compound & symmetry & method & result \\
\hline
La$_8$As$_3$Se$_5$ & R-3m, no. 166 & r2SCAN+rVV10 & interband ε$_2$ at 0.5 eV 6.1; interband ε$_2$ at 0.75 eV 1.5; interband ε$_2$ at 1 eV 0.67; interband ε$_2$ at 1.25 eV 0.54; interband ε$_2$ at 1.5 eV 0.56; interband ε$_2$ at 2 eV 1.3 \\
gadolinium palladium germanide GdPd$_2$Ge$_2$ & I4/mmm, no. 139 & r2SCAN & interband ε$_2$ at 3 eV 9.0; interband ε$_2$ at 5 eV 8.2 \\
calcium nickel zinc germanide Ca$_2$Ni$_3$ZnGe$_4$ & P-4m2, no. 115 & r2SCAN & interband ε$_2$ at 3 eV 7.6; interband ε$_2$ at 5 eV 7.8 \\
intermetallic LiNdSn & P6$_3$mc, no. 186 & r2SCAN & interband ε$_2$ at 3 eV 9.1; interband ε$_2$ at 5 eV 10 \\
body-centered cubic radium & - & r2SCAN & interband ε$_2$ at 3 eV 3.6; interband ε$_2$ at 5 eV 0.86 \\
strontium palladium silicide SrPd$_4$Si & Pmma, no. 51 & r2SCAN & interband ε$_2$ at 3 eV 11; interband ε$_2$ at 5 eV 4.0 \\
Y$_4$NBr$_3$Cl$_2$ & C2/m, no. 12 & r2SCAN+rVV10 & interband ε$_2$ at 0.5 eV 1.4; interband ε$_2$ at 0.75 eV 0.87; interband ε$_2$ at 1 eV 2.1; interband ε$_2$ at 1.25 eV 6.2; interband ε$_2$ at 1.5 eV 16; interband ε$_2$ at 2 eV 5.7 \\
intermetallic Ti$_5$Ru$_4$Ga & P4/mmm, no. 123 & r2SCAN & interband ε$_2$ at 0.5 eV 56; interband ε$_2$ at 0.75 eV 45; interband ε$_2$ at 1 eV 31; interband ε$_2$ at 1.25 eV 24; interband ε$_2$ at 1.5 eV 27; interband ε$_2$ at 2 eV 33 \\
TiNiZn3 & Pm-3m & r2SCAN & interband ε$_2$ at 3 eV 15; interband ε$_2$ at 5 eV 9.4 \\
ε-HfH2 & I4/mmm & r2SCAN & interband ε$_2$ at 0.5 eV 34; interband ε$_2$ at 0.75 eV 33; interband ε$_2$ at 1 eV 26; interband ε$_2$ at 1.25 eV 25; interband ε$_2$ at 1.5 eV 23; interband ε$_2$ at 2 eV 17 \\
CaCu3Al2 & Cmcm & r2SCAN & interband ε$_2$ at 0.5 eV 75; interband ε$_2$ at 0.75 eV 45; interband ε$_2$ at 1 eV 33; interband ε$_2$ at 1.25 eV 32; interband ε$_2$ at 1.5 eV 23; interband ε$_2$ at 2 eV 18 \\
intermetallic TaNbMo & I4mm, no. 107 & r2SCAN & interband ε$_2$ at 3 eV 22; interband ε$_2$ at 5 eV 21 \\
intermetallic ScGa$_2$ & Cmmm, no. 65 & r2SCAN & interband ε$_2$ at 0.5 eV 55; interband ε$_2$ at 0.75 eV 50; interband ε$_2$ at 1 eV 44; interband ε$_2$ at 1.25 eV 33; interband ε$_2$ at 1.5 eV 27; interband ε$_2$ at 2 eV 28 \\
Y$_3$Se$_2$S & Immm, no. 71 & r2SCAN & interband ε$_2$ at 0.5 eV 27; interband ε$_2$ at 0.75 eV 29; interband ε$_2$ at 1 eV 21; interband ε$_2$ at 1.25 eV 9.6; interband ε$_2$ at 1.5 eV 6.3; interband ε$_2$ at 2 eV 3.1 \\
Sr2NiPd3Sn4 & P-4m2 & r2SCAN & interband ε$_2$ at 3 eV 4.9; interband ε$_2$ at 5 eV 6.9 \\
intermetallic CaYGa$_2$Al$_2$ & P-3m1, no. 164 & r2SCAN & interband ε$_2$ at 3 eV 14; interband ε$_2$ at 5 eV 7.1 \\